Calculated properties

We ran the study of doping limits (r2SCAN, against HSE06's band edges) on AgCdVO$_4$ (space group Pnma) and found that its n-type doping limit below the CBM is 1.49 eV.
We ran r2SCAN+rVV10 on the o-Zr$_3$N$_4$ (100) surface (remark: about 0.7 eV less on a face of like energy) and found that its depth of the conduction band minimum below the vacuum level in semilocal DFT is 4.06 eV and its IE (semilocal DFT) is 5.47 eV.
We ran GGA-PBEsol on the (150) surface of Zr2ZnN (space group Cmcm) and found that its surface energy γ is 1.72 J/m2.
We ran r2SCAN+rVV10 on Ni8Zn (space group Immm) and found that its ρ is 9.29 g cm⁻³, its decomposition energy ΔE$_d$ (compound minus competing phases) is 23 meV per atom, its cohesive energy is 4.59 eV per atom and its DOS at E$_F$ is 0.94 per eV per atom.
When the HfZr$_5$N$_6$ (131) surface (space group C2/m) is calculated with r²SCAN (remark: on (131), O next to Zr, H to N), the r2SCAN energy of H$_2$O fragments coadsorbed on neighboring sites is -1.00 eV.
When LiBaYO$_3$ (space group Cmcm) is calculated with r2SCAN+rVV10, the theoretical E$_{gap}$ is 3.57 eV.
We ran r²SCAN on GdIr (space group Cmcm) and found that its ρ is 13.25 g cm⁻³, its decomposition energy ΔE$_d$ (compound minus competing phases) is 46 meV per atom, its cohesive energy is 6.32 eV per atom and its DOS at E$_F$ is 0.21 per eV per atom.
We ran r²SCAN on the Hf$_2$Ni$_2$Pd (210) surface (space group P4/mbm) (non-spin-polarized) and found that its electron work function is 4.32 eV.
We ran r²SCAN on Ba$_2$Bi$_2$O$_5$ (space group P2$_1$/c) and found that its self-trapped hole level depth is 1.05 eV and its hole self-trapping energy is 0.38 eV.
When the zircon-type YVO$_4$ (100) surface is calculated with r²SCAN, the surface energy γ is 0.64 J/m2.
We ran HSE on delafossite-type CuNbN$_2$ and found that its HSE06 Fermi surface complexity factor for electrons is 4.2, its minimum eigenvalue of the electron effective mass tensor at the HSE06 level is 0.37 m₀, its maximum eigenvalue of the electron effective mass tensor at the HSE06 level is 0.47 m₀, its smallest HSE06 direct gap between the first and second conduction bands near the band edge is 2.38 eV, its assured HSE06 conduction-band complexity factor is 4.2 and its assured HSE06 electron DOS effective mass is 1.04 m₀.
When YTh$_4$ (space group Immm) is calculated with r²SCAN, the shear modulus G is 34 GPa and the modulus of elasticity is 83 GPa.
We ran r²SCAN on Ti$_9$SnO$_{20}$ (space group C2/m) and found that its shear modulus G is 102 GPa and its modulus of elasticity is 262 GPa.
We ran RPBE on the (010) surface of Hf4Ir2In5 (space group Pbam) (slab: large) and found that its C adsorption energy (RPBE) is 2.683 eV, its RPBE adsorption energy of CH$_3$ is 0.46 eV and its difference in adsorption energy (C minus CH$_3$) calculated with the RPBE functional is 2.22 eV.
When Ba$_3$Sn$_2$ (space group P4$_3$2$_1$2) is calculated with r2SCAN+rVV10, the ρ is 5.49 g cm⁻³, the decomposition energy ΔE$_d$ (compound minus competing phases) is -14 meV per atom and the cohesive energy is 3.56 eV per atom.
We ran r2SCAN+rVV10 on the CuCrP$_2$Te$_6$ (001) surface (space group C2) and found that its surface energy γ is 0.13 J/m2.
When Mg$_8$Al$_8$AsO$_8$N$_7$ (space group P1) is calculated with HSE, the magnetic moment is 0.00 μB per atom.
We ran r²SCAN on Ba$_2$GeSe (space group C2/m) and found that its enthalpy of formation is -1.37 eV per atom.
When In2TeSe2 (space group Cc) is calculated with r2SCAN+rVV10, the shear modulus G is 15 GPa and the modulus of elasticity is 38 GPa.
When a dilute P solute in RuB (space group P-6m2) is calculated with r²SCAN, the P solution enthalpy is -0.54 eV, the ΔH$_{sol}$(P) at saturation is 0.72 eV and the misfit volume of P is 6.7 Å^3.
We ran HSE on ordered Mg$_{0.5}$Hg$_{0.5}$O (space group R-3m) and found that its theoretical smallest direct gap is 3.76 eV, its theoretical band-gap energy (incl. SOC) is 3.18 eV, its ρ is 7.95 g cm⁻³ and its decomposition energy ΔE$_d$ (compound minus competing phases) is 16 meV per atom.
When the rhombohedral BiAlO$_3$ (11-20) surface (space group R3c) is calculated with DD-RSH-CAM, as a correction to r2SCAN+rVV10 (remark: a learned potential puts a cut that couldn't be used 0.36 J/m² lower), the depth of the valence band maximum below the vacuum level from DD-RSH-CAM is 7.20 eV and the DD-RSH-CAM electron affinity is 2.58 eV.
When the NiPtAl$_2$ (110) surface (space group P4/mmm) (non-spin-polarized) is calculated with r²SCAN, the surface energy γ is 1.39 J/m2.
We ran r2SCAN+rVV10 on HgIn$_4$Se$_3$ (space group Pmn2$_1$) (remark: with most of the surface rearranged) and found that its elongation of the equilibrium crystal habit is 1, its flatness of the Wulff construction is 1.027, its area-averaged γ of the equilibrium crystal shape (ECS) is 0.36 J/m2, its energy of formation for a particle 5 nanometres in size is -0.282 eV per atom and its sphericity of the Wulff shape is 0.96.